DFT results

AgNi2I6 (space group P-31m, #162) by r²SCAN+U+rVV10 -> ΔH_f -0.21 eV per atom
RbLaPtO3 (space group C2/m, #12) by DFT-r2SCAN -> ΔH_f -2.14 eV per atom
Cs3TlBr6 (space group P21/c, #14) by r²SCAN+rVV10 -> ΔH_f -1.48 eV per atom
Ba6AgTe2I3 (space group C2/m, #12) by r²SCAN+rVV10 -> ΔH_f -1.53 eV per atom